LDA predicts that a neutral S vacancy (site 5 of 5) in Mo4S5Se3 in P3m1 (36-atom cell, from the pure elements) (remark: doubtful: it includes the strain energy of another functional's geometry) has a defect formation energy of 3.50 eV. r²SCAN predicts that a neutral tin antisite on the silicon site (Sn$_{Si}$) in ordered Sn$_{0.2}$Si$_{0.8}$C in I-4, #82 (30-atom supercell, referenced to the pure elements) (remark: doubtful: it includes the strain energy of another functional's geometry) has a defect formation energy of 2.86 eV. BLYP predicts that a neutral silicon antisite on the germanium site (Si$_{Ge}$) in ordered Ge$_{1.5}$Si$_{1.5}$N$_{4}$ in R-3m, #166 (28-atom supercell, referenced to the pure elements) has a defect formation energy of -2.53 eV. GGA-PBE predicts that a neutral yttrium monovacancy (V$_{Y}$) in Y$_{2}$BiO$_{2}$ in I4/mmm, #139 (25-atom supercell, referenced to the pure elements) has a defect formation energy of 6.79 eV. GGA-PBE gives a neutral lanthanum monovacancy (V$_{La}$) in LaCuOSe (lanthanum copper oxyselenide) in P4/nmm, #129 (32-atom supercell, referenced to the pure elements) a defect formation energy of 8.00 eV. MACE-MPA-0 (machine-learned potential) gives a neutral manganese antisite on the boron site (Mn$_{B}$) in AlB2-type manganese diboride (B-rich environment, 24 atoms per supercell) a defect formation energy of 3.63 eV. r²SCAN+rVV10 gives a neutral Ni-on-Fe antisite in L10 NiFe in P4/mmm (32-atom cell, Fe-rich) (remark: doubtful: it includes the strain energy of another functional's geometry) a defect formation energy of 0.21 eV. WC gives a neutral silicon antisite on the germanium site (Si$_{Ge}$) (site 1 of 4) in ordered Si$_{0.5}$Ge$_{0.5}$ in Pm, #6 (Ge-rich environment, 32 atoms per supercell) (remark: doubtful: it includes the strain energy of another functional's geometry) a defect formation energy of -0.02 eV. PBE+D3(BJ) predicts that a neutral selenium antisite on the molybdenum site (Se$_{Mo}$) (next to 5 S and 1 Se) in ordered W$_{0.5}$Mo$_{0.5}$S$_{1.25}$Se$_{0.75}$ in Pm, #6 (24-atom supercell, referenced to the pure elements) has a defect formation energy of 5.96 eV. MACE-MPA-0 (machine-learned potential) gives a neutral silicon monovacancy (V$_{Si}$) (next to 1 Ge and 3 Si) in ordered Ge$_{0.125}$Si$_{0.875}$ in P-43m, #215 (Ge-rich environment, 32 atoms per supercell) a defect formation energy of 2.43 eV. GGA-PBEsol predicts that a neutral indium antisite on the aluminum site (In$_{Al}$) in In$_{2}$AlSb$_{2}$As in P3m1, #156 (24-atom supercell, referenced to the pure elements) has a defect formation energy of 0.21 eV. SevenNet-l3i5 (machine-learned potential) gives neutral interstitial oxygen (O$_{i}$) in low quartz (silica) (O-rich environment, 27 atoms per supercell) a defect formation energy of 2.29 eV. SevenNet-l3i5+D3(BJ) (machine-learned potential) predicts that a neutral zirconium monovacancy (V$_{Zr}$) (4-fold site) in Zr$_{3}$GeO$_{8}$ in I-42m, #121 (24-atom supercell, referenced to the pure elements) has a defect formation energy of 16.77 eV. MACE-MPA-0 (machine-learned potential) predicts that a neutral oxygen monovacancy (V$_{O}$) in Y$_{2}$O$_{2}$Te (yttrium oxytelluride) in I4/mmm, #139 (25-atom supercell, referenced to the pure elements) has a defect formation energy of 6.24 eV. r²SCAN gives a neutral In-on-Sc antisite (site 2 of 2) in Sc3In2N5 in Immm (30-atom cell, from the pure elements) a defect formation energy of 4.76 eV. PET-OMat-S (machine-learned potential) predicts that a neutral Ge interstitial in Ge3N4 in I-43d (28-atom cell, N-rich) has a defect formation energy of 7.39 eV. GGA-PBEsol gives a neutral oxygen monovacancy (V$_{O}$) (site 2 of 6) in MgZn$_{5}$O$_{6}$ in P3m1, #156 (36-atom supercell, referenced to the pure elements) a defect formation energy of 3.85 eV. MACE-MPA-0 (machine-learned potential) predicts that a neutral zinc monovacancy (V$_{Zn}$) in ordered Mg$_{0.5}$Zn$_{0.5}$ in P6$_{3}$/mmc, #194 (Zn-rich environment, 36 atoms per supercell) has a defect formation energy of 0.47 eV. GGA-PBEsol gives a neutral nitrogen monovacancy (V$_{N}$) in ordered Sc$_{0.75}$Al$_{0.25}$N in P-43m, #215 (32-atom supercell, referenced to the pure elements) (remark: doubtful) a defect formation energy of 4.01 eV. WC predicts that a neutral O vacancy in calcite CaCO3 in R-3c (40-atom cell, from the pure elements) (remark: doubtful: it includes the strain energy of another functional's geometry) has a defect formation energy of 4.84 eV. PET-OMat-S+D3(BJ) (machine-learned potential) predicts that a neutral sulfur antisite on the copper site (S$_{Cu}$) in Li$_{5}$CuO$_{2}$S in P4/mmm, #123 (36-atom supercell, referenced to the pure elements) has a defect formation energy of 0.86 eV. GGA-PBEsol predicts that neutral interstitial fluorine (F$_{i}$) in alpha-quartz germania in P3$_{2}$21, #154 (Ge-rich environment, 27 atoms per supercell) has a defect formation energy of 0.40 eV. RPBE predicts that a neutral indium antisite on the calcium site (In$_{Ca}$) in CaIn$_{2}$As$_{2}$ in P6$_{3}$/mmc, #194 (30-atom supercell, referenced to the pure elements) (remark: doubtful: it includes the strain energy of another functional's geometry) has a defect formation energy of 2.61 eV. GGA-PBEsol gives a neutral nitrogen monovacancy (V$_{N}$) (site 5 of 6) in In$_{2}$GaN$_{3}$ in P3m1, #156 (36-atom supercell, referenced to the pure elements) a defect formation energy of 1.44 eV.